## Sc-Co-Sn compound ScCoSn₂ in Cmcm, No. 63
DFT-r2SCAN results
V/N: 19.0 Å3/atom

## C₁₄H₁₀F₂O₄S₂ in P-1, No. 2
r2SCAN+rVV10 shifted to the HSE06 gap results
refractive index in the long-wavelength limit: 1.81
electronic dielectric constant: 3.27
n at 589 nm: 1.88
static electronic birefringence: 0.361
birefringence at a wavelength of 589 nm: 0.490
Abbe number: 11

## Eu5Sn3S12 in Pmc21
DFT-r2SCAN results
magnetic moment per atom: 1.65 μB per atom

## ScNiRuSn in F-43m
DFT-r2SCAN results
abs(m_spin) on Ni (SOC): 0.56 μ_B
abs(m_spin) on Ru (SOC): 0.47 μ_B
net spin moment with SOC: 0.98 μB per formula unit